DFT results

With PBEsol, we obtain for orthorhombic AgLi₃Ba₄Sb₄ [Imm2, #44] (remark: without LO-TO splitting) a highest phonon wavenumber at q = 0 (without LO–TO splitting) of 354 1/cm.